First-principles data

Compound	Space group	System	Functional	Remark	Result
HfFe4Ni	F-43m	-	rVV10	doubtful: it includes the strain energy of another functional's geometry	enthalpy of formation -0.14 eV/atom
Pd6AuIn8	R-3	neutral Pd vacancy, 30-atom cell	HISS	-	near-Fermi-level density of states (DOS, window half-width ≈ 0.4 eV) 0.316 states/eV per atom
Li2BaCaP2	P-3m1	-	LDA	-	hole effective mass m_h* harmonically averaged over directions 0.208 mₑ
(110)-oriented MoFe4 surface	I4/m	9.0 Å film	PBEsol	-	total magnetic moment per atom 1.79 Bohr magnetons per atom
(010)-oriented MgGeN2 surface	P21/c	9.8 Å film	r2SCAN-L	doubtful: it includes the strain energy of another functional's geometry	surface energy 1.52 J/m2
Ti2RuSi2	P4/mbm	(100) surface, 12.3 Å film	HSE06	doubtful: it includes the strain energy of another functional's geometry	surface energy 2.56 J/m2
(010)-oriented MgAgInSe3 surface	Cm	8.5 Å film	optB88-vdW	doubtful: it includes the strain energy of another functional's geometry	surface energy 0.46 J/m2
Cs2PuCl6	P-3m1	Se substituting for Cl, 1 in 18	MS1	doubtful: the cells may be in different spin or electronic states, so their differences needn't come from the stated change	maximum local spin moment 4.194 μB
WTiMo2S8	Pmm2	neutral molybdenum self-interstitial (Mo_i), 24-atom cell, from the pure elements	OFR2	doubtful: it includes the strain energy of another functional's geometry	formation energy E_f 0.24 eV
Th3Pt4	R-3	iridium at the platinum position (Ir_Pt) (site 3 of 3), 6.25% Ir	PBEsol	-	near-Fermi-level density of states (DOS, window half-width ≈ 0.4 eV) 0.659 states/eV per atom
H2VSeO5	P-1	nitrogen at the oxygen position (N_O) (next to 1 Se and 2 V), 1 in 20	DSH	-	calculated HOMO-LUMO energy gap ΔE_HL 3.297 eV; net spin magnetization integrated over the cell 3 μB; maximum local spin moment 0.889 μB
Ta2VN3	R32	-	HSE06	-	polycrystalline shear wave velocity 4.607 km s⁻¹; Debye temperature from elastic constants 704.1 K
SnGe2	I41/amd	-	PET-MAD-S 1.6 (machine-learned potential)	-	enthalpy of formation 0.04 eV/atom
(10-10)-oriented Y3Co2 surface	P-3m1	11.9 Å film	PBEsol	-	average nearest-neighbor distance 2.616 Å; film thickness measured between the outermost atomic centers 10.07 Å; closest atom–atom distance 2.437 Å
B2 CoGa	-	nickel at the gallium position (Ni_Ga), 1 in 16	PBEsol	-	near-Fermi-level density of states (DOS, window half-width ≈ 0.4 eV) 0.661 states/eV per atom
(110)-oriented MoCr surface	Pm-3m	12.7 Å film	PBEsol	-	near-Fermi-level density of states (DOS, window half-width ≈ 0.2 eV) 0.890 states/eV per atom